According to r²SCAN, Tl8Bi (space group I4/mmm, No. 139) has a formation energy per atom of -0.01 eV/atom. According to r²SCAN, gamma-CuBe has a formation energy per atom of -0.11 eV/atom. At the r²SCAN level, Li8Sb2Se (space group Immm, No. 71) shows a formation energy per atom of -0.89 eV/atom. At the r²SCAN level, MnAu6Zn2 (space group C2/c) shows a formation energy per atom of -0.18 eV/atom.